Calculated properties

According to LAK on r2SCAN geometries, an In atom (bonded to 4 O; to 5 O without the defect; 2.62 Å from the defect) at an O vacancy holding two H (charge +2; as one H on metal and a hydroxyl; the missing O was bonded to 1 In and 2 Ga; nearest metals Ga at 1.8 Å, In at 2.2 Å, Ga at 2.5 Å, Ga at 3.4 Å and Ga at 3.8 Å) in a-InGaZnO (In:Ga:Zn = 2:3:1) (remark: such values missed their lab check, which had only other elements; a learned potential made the glass) has a ¹¹⁵In NMR quadrupolar coupling parameter C_Q of 431 MHz.
According to r2SCAN, an In atom (bonded to 6 O; 3.43 Å from the defect) at an O vacancy (charge +2; the missing O was bonded to 3 In; nearest metals In at 2.2 Å, In at 2.3 Å, In at 2.5 Å, In at 3.4 Å and In at 3.4 Å) in amorphous ternary oxide containing indium and gallium in a mole ratio of 2 to 1 (remark: such values missed their lab check, which had only other elements; a learned potential made the glass) has a ¹¹⁵In NMR quadrupolar coupling parameter C_Q of -232 MHz and an asymmetry ηQ of the quadrupole coupling tensor of 0.79.
According to HSE06 on r2SCAN geometries, an In atom (bonded to 6 O; 3.96 Å from the defect) at interstitial H (charge +1; as a hydroxyl; nearest metals In at 2.6 Å, In at 2.7 Å, In at 3.1 Å, In at 3.3 Å and In at 3.4 Å) in amorphous In2O3 (remark: such values missed their lab check, which had only other elements; a learned potential made the glass; includes a lasting rearrangement of the glass) has a ¹¹⁵In NMR quadrupolar coupling parameter C_Q of -195 MHz.
At the HSE06 on r2SCAN geometries level, an In atom (bonded to 6 O; 3.56 Å from the defect) at interstitial H (charge -1; as H on metal; nearest metals In at 1.8 Å, Zn at 2.7 Å, In at 2.9 Å, In at 3.3 Å and Ga at 3.3 Å) in a-InGaZnO (In:Ga:Zn = 10:1:1) (remark: such values missed their lab check, which had only other elements; a learned potential made the glass; the structure isn't a minimum in HSE06; usually not the lowest form at this charge) shows a ¹¹⁵In NMR quadrupolar coupling parameter C_Q of -244 MHz.
According to r2SCAN, an In atom (with a share of the trapped electrons; neighbours O at 2.06, 2.13, 2.16 and 2.21 Å; nearest metal In at 3.02 Å; 2.19 Å from the defect) at an O vacancy (charge 0; the missing O was bonded to 3 In; nearest metals In at 1.8 Å, In at 1.9 Å, In at 2.2 Å, Zn at 3.4 Å and Zn at 3.5 Å) in amorphous In-Zn oxide (In:Zn = 5:1) (remark: such values missed their lab check, which had only other elements; a learned potential made the glass; it may ionize in a larger cell; includes a lasting rearrangement of the glass) has a ¹¹⁵In NMR quadrupolar coupling parameter C_Q of 324 MHz and an asymmetry ηQ of the quadrupole coupling tensor of 0.46.
At the LAK on r2SCAN geometries level, an In atom (with a share of the trapped electrons; neighbours O at 2.27, 2.31 and 2.37 Å; nearest metal Zn at 3.00 Å; 2.82 Å from the defect) at interstitial H (charge -1; as a hydroxyl; nearest metals Ga at 2.3 Å, Zn at 2.4 Å, Zn at 2.5 Å, Zn at 2.6 Å and In at 2.6 Å) in amorphous InGaZnO4 (cooled at 3 K/ps) (remark: such values missed their lab check, which had only other elements; a learned potential made the glass; it may ionize in a larger cell; metals trap two of the electrons, and in HSE06 such forms are almost never as stable as charge +1) shows a ¹¹⁵In NMR quadrupolar coupling parameter C_Q of 179 MHz and an asymmetry ηQ of the quadrupole coupling tensor of 0.56.
At the HSE06 on r2SCAN geometries level, an In atom (bonded to 5 O; 3.67 Å from the defect) at an O vacancy holding two H (charge 0; as two H on metals; the missing O was bonded to 3 In and 1 Zn; nearest metals In at 1.7 Å, Zn at 2.3 Å, In at 2.4 Å, In at 2.7 Å and In at 3.6 Å) in amorphous In-Zn oxide (In:Zn = 1:3) (remark: such values missed their lab check, which had only other elements; a learned potential made the glass) shows a ¹¹⁵In NMR quadrupolar coupling parameter C_Q of 273 MHz.
At the LAK on r2SCAN geometries level, an In atom (bonded to 6 O; 3.33 Å from the defect) at interstitial H (charge -1; as H on metal; nearest metals Ga at 1.6 Å, In at 2.8 Å, In at 3.1 Å, In at 3.3 Å and Ga at 3.3 Å) in a-InGaZnO (In:Ga:Zn = 4:1:1) (remark: such values missed their lab check, which had only other elements; a learned potential made the glass; usually not the lowest form at this charge) shows a ¹¹⁵In NMR quadrupolar coupling parameter C_Q of 202 MHz.
According to HSE06 on r2SCAN geometries, an In atom (bonded to 5 O and 1 H; to 6 O without the defect; 1.96 Å from the defect) at an O vacancy holding one H (charge +1; as H on metal; the missing O was bonded to 3 In; nearest metals In at 1.9 Å, In at 2.3 Å, In at 2.6 Å, Zn at 3.3 Å and Zn at 3.3 Å) in amorphous ternary oxide containing indium and zinc in a mole ratio of 1 to 1 (remark: such values missed their lab check, which had only other elements; a learned potential made the glass; includes a lasting rearrangement of the glass) has a ¹¹⁵In NMR quadrupolar coupling parameter C_Q of 95 MHz.
At the r2SCAN level, an In atom (bonded to 5 O; 3.57 Å from the defect) at an O vacancy holding one H (charge +1; as H on metal; the missing O was bonded to 1 In and 2 Ga; nearest metals Ga at 1.9 Å, In at 2.3 Å, Ga at 2.8 Å, In at 3.5 Å and In at 3.6 Å) in amorphous ternary oxide containing indium and gallium in a mole ratio of 1 to 1 (remark: such values missed their lab check, which had only other elements; a learned potential made the glass) shows a ¹¹⁵In NMR quadrupolar coupling parameter C_Q of 421 MHz and an asymmetry ηQ of the quadrupole coupling tensor of 0.18.
According to HSE06 on r2SCAN geometries, an In atom (bonded to 5 O at 2.04 to 2.22 Å) in amorphous ternary oxide containing indium and gallium in a mole ratio of 3 to 1 (pristine, quenched model 5) (remark: such values missed their lab check, which had only other elements; a learned potential made the glass) has a ¹¹⁵In NMR quadrupolar coupling parameter C_Q of 293 MHz.
At the HSE06 on r2SCAN geometries level, an In atom (bonded to 6 O at 2.16 to 2.26 Å) in a-InGaZnO (In:Ga:Zn = 3:1:1) (pristine, quenched model 6) (remark: such values missed their lab check, which had only other elements; a learned potential made the glass; the sign means little, as η is near 1) shows a ¹¹⁵In NMR quadrupolar coupling parameter C_Q of -103 MHz.